PBE+SOC gives an atomically thin sheet of MoSeTe (bilayer, parallel stacking, Te over Mo) (remark: doubtful) a valence band maximum below the vacuum level of 5.35 eV.

EAM (force field) predicts that FePdNi2 in P4/mmm has a volume per atom of 12.3 Å³/atom.

MACE-MPA-0 (machine-learned potential) predicts that MgCu2Sn in P63/mmc has a stiffness matrix element C44 of 13.65 GPa.

DFT-LDA gives an atomically thin sheet of gallium telluride (180°-twisted bilayer with Te in the hollow position) a valence band maximum below the vacuum level of 5.04 eV.